crystal, space group, case, theory, remark, result
single interstitial K atom in a-MoN, -, "relaxed from the largest voids, mean over sites", r2SCAN, "this method missed its lab check; a learned potential made the glass; other atoms move most in some hops; the glass settled further at some sites; an estimate, as the glass settled further at some sites; single hops understate the barrier to diffusion", solution energy at the transition state of the lowest-barrier hop (bulk K reference) 3.93 eV
am-In2O3, -, "In atom (bonded to 5 O; 3.96 Å from the defect) at an O vacancy holding one H (charge -1; as H on metal; the missing O was bonded to 4 In; nearest metals In at 1.9 Å, In at 2.2 Å, In at 2.4 Å, In at 2.4 Å and In at 3.4 Å)", LAK on r2SCAN geometries, "such values missed their lab check, which had only other elements; a learned potential made the glass; it may ionize in a larger cell; metals trap two of the electrons, and in HSE06 such forms are almost never as stable as charge +1; includes a lasting rearrangement of the glass", C_Q(¹¹⁵In) -252 MHz
BN (boron nitride), F-43m, "Cr-for-B substitution (CrB), charge 0, spin 3/2, about C2v symmetry, nucleus: B with 4 N at 1.53 to 1.58 Å, 2.6 Å from the atom with the most spin, mean of 2 alike", DD-PBE0 on HSE06 geometries, -, isotropic ¹¹B hyperfine coupling constant 5.31 MHz; A_dip(¹¹B) (A∥ = A_iso + 2A_dip) 1.34 MHz; e²qQ/h for ¹¹B 0.27 MHz; spin density integrated over the atom's Voronoi cell 0.012 electrons
Ta5 cluster on Rh(111), -, lowest flat-lying form, PBEsol, -, "d_min(Ta-Ta) in the cluster 2.70 angstrom; min. distance to a surface rhodium atom 2.38 angstrom; overall charge state of the cluster from Bader charge analysis 3.24 e; total Hirshfeld spin moment of the cluster 0.8 μB; cluster–support adhesion energy, E_adh (gas-phase cluster fixed in the adsorbed geometry as reference, positive for binding) 23.65 eV"
gas-phase reaction Ir(hfac)(CO)2 + CH4 → IrH(hfac)(CH3)(CO)2, -, hfac: hexafluoroacetylacetonate, ωB97M-V//ωB97X-D3(BJ), -, ratio of the Eckart tunneling-corrected to the uncorrected rate constant for the highest TS at 100 °C 1.9; ratio of the Eckart tunneling-corrected to the uncorrected rate constant for the highest TS at 200 °C 1.5; ratio of the Eckart tunneling-corrected to the uncorrected rate constant for the highest TS at 300 °C 1.3; ratio of the Eckart tunneling-corrected to the uncorrected rate constant for the highest TS at 400 °C 1.2
bare GaN(10-10), -, "Cl atom (bonded to 2 Ga of the surface) of reacted Si2Cl6 (split into Cl4Si2 (on Ga and N) and 2 × Cl (on Ga)), coverage 1.01 per nm²", r2SCAN ΔSCF on r2SCAN+rVV10 geometries, not checked against measurements; other products may be lower, "EB(Cl 2p3/2) − EB(Cl 2p3/2, Cl bonded to Si in Si2Cl6 gas) -2.48 eV; Cl 2p3/2 binding-energy shift excluding final-state relaxation, relative to Cl bound to Si in gaseous Si2Cl6 -0.44 eV; final-state component ΔE_final of the Cl 2p3/2 shift from Cl bonded to Si in Si2Cl6 gas -2.04 eV"
Si2Cl6* → SiCl2SiCl3* + Cl* on Ni/Si-terminated NiSi(111) with 0.6 iPr-dad per nm², -, "1.54 nm² cell, iPr-dad: 1,4-diisopropyl-1,4-diazabutadiene", RPBE//rev-vdW-DF2, "the reactant is unbound in this method, so this means little", barrier height from the adsorbed reactant to the transition state 1.04 eV
amorphous In-Ga oxide (In:Ga = 3:1), -, "O atom (bonded to 2 In and 1 Ga; 2.56 Å from the defect) at interstitial H (charge -1; as H on metal; nearest metals In at 1.8 Å, In at 2.0 Å, Ga at 2.9 Å, In at 3.1 Å and In at 3.3 Å)", LAK on r2SCAN geometries, such values missed their lab check; a learned potential made the glass; usually not the lowest form at this charge, oxygen-17 quadrupolar coupling C_Q 4.33 MHz
monoclinic hafnia, -, "complex formed by a Ba-for-Hf substitution and a F-for-O substitution (BaHf–FO), charge 0, spin 1/2, on the O site with 3 Hf at a mean 2.08 Å, about C1 symmetry, nucleus: Hf with 7 O at 2.00 to 2.76 Å, 2.76 Å from the atom with the most spin", DD-PBE0 on HSE06 geometries, this charge is never the stable one, spin density integrated over the atom's Voronoi cell -0.010 electrons
GaAs (gallium arsenide), F-43m, "Cu_i at the As core of the full 60° dislocation, Burgers vector 1/2⟨110⟩, line along ⟨110⟩, glide plane (111), core structure: glide set, with a 5/7 ring and a single period, one defect per 16.0 Å of line", dielectric-dependent r2SCAN hybrid on r2SCAN geometries, "the same calculation in r2SCAN missed its lab check in Si; includes the potential of a charged line, which depends on the cell", "dislocation binding energy of the defect with charge +1, positive if attractive 1.32 eV"
bare Ir(111), -, "band of the antisymmetric deformation of CH3 bonded to N (the lower in wavenumber of 2 such; one mode per cell) at the reacting site after the step SiMe3* → SiMe2* + Me* (earlier: SiMe3(NMe2) dissociates at its bond to NMe2), 1.0 nm² cell", r2SCAN+rVV10, such values missed their lab check in r2SCAN+rVV10; the product may have lower forms, harmonic vibrational wavenumber ν̃ 1381 cm^-1; harmonic wavenumber ν̃ of the deuterated analogue (D instead of H) 990 cm^-1
ZrSi2 (zirconium disilicide), Cmcm, "freestanding (001) thin film (t = 0.55 nm), 3 atomic layers, 300 K, current along [1-10]", RPBE on rescaled r2SCAN geometries, not checked against measurements, Sharvin conductance per unit width with EF shifted by -0.2 eV 3.60 G₀/nm; Sharvin conductance per unit width with EF shifted by -0.1 eV 3.63 G₀/nm; Sharvin conductance per unit width with EF shifted by +0.1 eV 3.46 G₀/nm; Sharvin conductance per unit width with EF shifted by +0.2 eV 2.86 G₀/nm